| Compound | Case | Functional | Remark | ²H QCC (C_Q) [MHz] | Quadrupolar asymmetry parameter η$_{Q}$ |
|---|---|---|---|---|---|
| underdense amorphous InGaZnO$_{4}$ of density 5.24 g/cm³ | H atom (of a hydroxyl; nearest O at 0.977 and 2.00 Å; its O has Ga at 1.88 Å (which has 4 O), In at 2.17 Å (5 O)) at interstitial H (charge +1; as a hydroxyl; nearest metals Ga at 2.3 Å, Zn at 2.5 Å, In at 2.6 Å, Ga at 2.8 Å and Zn at 3.4 Å) | DFT-r2SCAN | such values missed their lab check, which had only other elements; a learned potential made the glass; includes a lasting rearrangement of the glass | 0.260 | 0.10 |